Computed values

1. RhCu₅ in P4/mmm: DFT (PBEsol) room-temperature resistivity 7 μΩ·cm
2. ordered AlP₀.₂₅As₀.₇₅ in P-4m2: DFT (PBEsol) speed of sound (shear waves, polycrystal) 3.477 km/s, Debye temperature from elastic wave velocities 409.8 K
3. Be₃Zn₃Te₄Se₂ in P1: MACE-MPA-0 (machine-learned potential) volume 24 Å³ per atom
4. Hf₂ZrTe₄SSe in Cm: r²SCAN+D3(BJ) average bond length from S to its 3 closest atoms 2.552 Å, average bond length from Te to its 3 closest atoms 2.886 Å
5. LiInTe₂ in P-3m1, ε_[11-20] = -0.75%, uniaxial: HSE06 hybrid DFT strain averaged over the two transverse directions 0.230 %
6. Cs3AuBr2 in Immm: DFT (PBEsol) average ε∞ 3.036, static refractive index n(0) averaged over directions 1.742
7. InB₃Sb₄ in P-4m2: SCAN (remark: doubtful: it includes the strain energy of another functional's geometry) E_f 0.4 eV atom⁻¹
8. Ni2GaAl in P4/mmm: r2SCAN meta-GGA ab-plane electron-phonon resistivity at 300 K 7.162 μΩ·cm, phonon-limited resistivity along the c axis at 300 K 8.431 μΩ·cm, electron-phonon coupling strength λ 0.352, conduction-electron mean free path at 300 K 13.57 nm